DFT results

Calculations on Cl⁻ formation from gaseous MoCl2Br3 by electron-induced ion-pair dissociation, leaving MoClBr3⁺ with B2GP-PLYP-D3(BJ)//ωB97X-D3(BJ) (remark: not checked against measurements) yield a thermochemical onset at 0 K of 6.74 eV.
Calculations on the BH(PH3) + H⁺ + 2e⁻ channel in the electron ionization of gas-phase BH2(PH3) with ωB97M-V//ωB97X-D3(BJ) (remark: not checked against measurements) yield a thermochemical onset at 0 K of 17.68 eV.
Calculations on the TeF2 + O⁺ + 2e⁻ channel in the electron ionization of gas-phase TeOF2 with PBE0-D3(BJ)//ωB97X-D3(BJ) (remark: not checked against measurements) yield a thermochemical onset at 0 K of 18.09 eV.
Calculations on the gas-phase electron-impact dissociative ionization e + NHCl → NCl⁺ + H + 2e with CCSD(T)//ωB97X-D3(BJ) (remark: not checked against measurements) yield a thermochemical onset at 0 K of 14.05 eV.
Calculations on H⁻ formation from gaseous HfHF by electron-induced ion-pair dissociation, leaving HfF⁺ with CCSD(T)//ωB97X-D3(BJ) (remark: not checked against measurements) yield a thermochemical onset at 0 K of 9.13 eV.
With ωB97M-V//ωB97X-D3(BJ), we obtain for the gas-phase ion-pair formation e⁻ + GeCl3(NSi2H6) → GeCl3⁻ + NSi2H6⁺ (rearranged) + e⁻ (remark: not checked against measurements) a thermochemical onset at 0 K of 5.67 eV.
Calculations on the gas-phase dissociative ionization e⁻ + WO2(OH)(OtBu) → WO2(OtBu)⁺ + OH + 2 e⁻ with r2SCAN-D4//ωB97X-D3(BJ) (remark: not checked against measurements) yield a thermochemical onset at 0 K of 13.43 eV.
With CCSD(T)//ωB97X-D3(BJ), we obtain for the gas-phase dissociative ionization e⁻ + CoH2Cl → CoH2⁺ (rearranged) + Cl + 2 e⁻ (remark: not checked against measurements; some of this molecule's thresholds have a large triples correction; a ground state's spin is unsure; a species has a lower, rearranged form) a thermochemical onset at 0 K of 10.08 eV.